θ-Al2Cu (I4/mcm), at 6 GPa | r2SCAN+D4 | average DOS within approximately ±0.2 eV of the Fermi level: 0.303 states/eV per atom